r2SCAN + T-matrix and Boltzmann transport run on 4H-SiC, fluorine incorporated on the carbon sublattice (F_C), 4H phase, F displaced from the C h site on relaxation, +1 charge state, 1×10²⁰ defects per cm³, without scattering by free carriers, isotropic average (remark: this method missed its lab check on dopants that give free carriers; the defect's scattering is probably a little low) finished: reduction of the lattice thermal conductivity at 300 K = 62 %, added thermal resistivity at 300 K = 3.8 m K/kW